compound  system  method  remark  result
copper (111) (clean starting surface, added chlorine coverage 13.7 nm⁻²)  recoil ejection of Cu from the surface, Cu atom 1.10 Å below the topmost atom, with 4 Cu-Cl bonds to the surface, recoil along the outward surface normal, 0.66 nm² cell, 0 K  DFT (r2SCAN)  this method missed its lab check on differences between elements' cohesive energies  frozen-atom removal energy (to take neutral Cu far away with every atom frozen) 5.25 eV
AlH(CH3)2 adsorbed on Al-terminated γ-TiAl(110) precovered with 10.2 CH3 per nm²  1.37 nm² cell  RPBE//rev-vdW-DF2  the same calculation in rev-vdW-DF2 missed its lab check on clean surfaces; the surface itself rearranges; an adsorbed state may be short-lived; it may split as it lands; the layer has a lower arrangement that the search missed; may include a further rebuilding of the surface; it binds differently on the clean surface  change in adsorption energy from the clean surface (positive if weaker) 0.97 eV